DFT results

Task: estimate the r²SCAN result for the magnesium silver antimonide Mg2Ag6Sb in #136.
Answer: K_0 82 GPa

Q: What does r²SCAN+rVV10 give for the niobium sulfide Nb2S9 in #2?
A: The K_0 is 21 GPa.

Task: estimate the r²SCAN result for Sc5OsZn4 intermetallic in #123.
Answer: K_0 95 GPa

Task: estimate the r²SCAN result for Ba3Ag8 intermetallic in #12.
Answer: K_0 37 GPa

Task: estimate the r²SCAN result for TaGa2 intermetallic in #63.
Answer: K_0 152 GPa

Q: What does r²SCAN+rVV10 give for the cesium beryllium oxide Cs2BeO2 in #14?
A: The K_0 is 25 GPa.

Q: What does r²SCAN give for the cadmium zinc telluride CdZn3Te4 in #215?
A: The K_0 is 47 GPa.

Task: estimate the r²SCAN+rVV10 result for the potassium lithium sulfide KLiS in #194.
Answer: K_0 31 GPa

Q: What does r²SCAN give for sulvanite-type copper tantalum sulfide in #215?
A: The K_0 is 42 GPa.

Task: estimate the r²SCAN+rVV10 result for SrPt2 intermetallic in #227.
Answer: K_0 138 GPa

Task: estimate the r²SCAN+rVV10 result for AgGeSiP3 in #9.
Answer: K_0 89 GPa

Task: estimate the r²SCAN+rVV10 result for the magnesium cadmium telluride Mg3CdTe4 in #115.
Answer: K_0 40 GPa